Calculated properties

| Formula | Space group | Theory | Result |
|---|---|---|---|
| BaAgP7 | P21 | r²SCAN | volumetric mass density 3.31 g cm⁻³; energy above the lowest-energy combination of other phases 51 meV per atom; E_coh 3.54 eV per atom |
| Ba2I2O | Ibam, No. 72 | r²SCAN | volumetric mass density 4.95 g cm⁻³; E_coh 4.37 eV per atom |